Calculated properties

Calculations on P_N (site 1 of 2) in iridium dinitride (P2_1/c, monoclinic) (1 out of 32) with GGA-PBEsol (remark: doubtful: the cell isn't fully relaxed) yield an energy of substitution of -0.2 eV.

Calculations on zinc-blende beryllium polonide (F-43m, cubic) with HSE yield a unit-cell parameter a of 5.838 angstrom, a density of 7.278 g/cc, an average nearest-neighbour interatomic distance of 2.528 angstrom and a min. internuclear distance of 2.528 angstrom. In the lab, it shows a = 5.838 Å (zincblende, 298 K) and a density of 7.3 g/cm³ (sphalerite).

Calculations on the (1 0 0) surface plane of AgPbSeF (P4/nmm, tetragonal) (8.2 Å thick film) with GGA-PBEsol yield a specific surface energy of 0.4 J m-2.

Calculations on TiVS3 (P2_1/m, monoclinic) with r²SCAN yield an enthalpy of formation of -1.4 eV per atom.